DFT results

r²SCAN predicts that La(SO4)Br (#12) has an electron density-of-states effective mass of 20 mₑ, an effective DOS Nc (T = 300 K) of 2.3e+21 cm^-3, an energy separation to the next conduction band of 0.00 eV, a valence-band hole effective mass of 1.2 mₑ, a valence-band density-of-states effective mass of 9.4 mₑ and a valence-band effective DOS at 300 K of 7.2e+20 cm^-3. r2SCAN+rVV10 predicts that C8H16N2O4 (P21/c) has an electron density-of-states effective mass of 13 mₑ, an effective DOS Nc (T = 300 K) of 1.2e+21 cm^-3, an energy separation to the next conduction band of 0.00 eV, a valence-band hole effective mass of 31 mₑ, a valence-band density-of-states effective mass of 21 mₑ and a valence-band effective DOS at 300 K of 2.5e+21 cm^-3. r²SCAN gives Sn2GeF6 (#2) an electron density-of-states effective mass of 1.4 mₑ, an effective DOS Nc (T = 300 K) of 4.1e+19 cm^-3, an energy separation to the next conduction band of 0.43 eV, a valence-band hole effective mass of 2.1 mₑ, a valence-band density-of-states effective mass of 3.5 mₑ and a valence-band effective DOS at 300 K of 1.6e+20 cm^-3. r2SCAN+U gives FeRuO4 (#14) an electron density-of-states effective mass of 6.7 mₑ, an effective DOS Nc (T = 300 K) of 4.4e+20 cm^-3, an energy difference from the first conduction band to the next with the same spin of 0.18 eV, a valence-band hole effective mass of 1.2 mₑ, a valence-band density-of-states effective mass of 1.3 mₑ and a valence-band effective DOS at 300 K of 3.9e+19 cm^-3. r²SCAN predicts that ordered Rb1.5Na0.5WO4 (#164) has an electron density-of-states effective mass of 0.61 mₑ, an effective DOS Nc (T = 300 K) of 1.2e+19 cm^-3, an energy separation to the next conduction band of 0.14 eV, a valence-band hole effective mass of 7.1 mₑ, a valence-band density-of-states effective mass of 16 mₑ and a valence-band effective DOS at 300 K of 1.6e+21 cm^-3. r²SCAN predicts that RbAu (#221) has an electron density-of-states effective mass of 0.68 mₑ, an effective DOS Nc (T = 300 K) of 1.4e+19 cm^-3, an energy separation to the next conduction band of 4.33 eV, a valence-band hole effective mass of 0.20 mₑ, a valence-band density-of-states effective mass of 0.19 mₑ and a valence-band effective DOS at 300 K of 2.1e+18 cm^-3. r2SCAN+rVV10 gives LuH2Br (R-3m) an electron density-of-states effective mass of 2.7 mₑ, an effective DOS Nc (T = 300 K) of 1.1e+20 cm^-3, an energy separation to the next conduction band of 0.51 eV, a valence-band hole effective mass of 0.26 mₑ, a valence-band density-of-states effective mass of 0.56 mₑ and a valence-band effective DOS at 300 K of 1e+19 cm^-3. r2SCAN+rVV10 predicts that Ba6Rh2AsBr3 (#12) has an electron density-of-states effective mass of 2.1 mₑ, an effective DOS Nc (T = 300 K) of 7.6e+19 cm^-3, an energy separation to the next conduction band of 0.42 eV, a valence-band hole effective mass of 3.1 mₑ, a valence-band density-of-states effective mass of 4.4 mₑ and a valence-band effective DOS at 300 K of 2.3e+20 cm^-3.